Computed values

formula  theory  remark  result
Hf2Ni/O-terminated diamond (001) metal-semiconductor junction  DFT-r2SCAN  -  specific interfacial energy -5.86 J/m2
P-62m TaN(11-20) on Pm-3m SrTiO3(100)  r²SCAN+rVV10 with HSE06 band edges  this method failed a lab check: a barrier's change between two metals on one substrate  Schottky barrier height for electrons 0.31 eV; Schottky barrier height for holes 3.03 eV